Calculated properties

| crystal | space group | functional | average QTAIM charge of Zn [e] | average QTAIM charge of H [e] | average QTAIM charge of C [e] | average QTAIM charge of O [e] | average QTAIM charge of Br [e] |
|---|---|---|---|---|---|---|---|
| C14H12Br2O6Zn | C2/c | r2SCAN+rVV10 | 1.41 | 0.28 | 0.22 | -1.27 | -0.08 |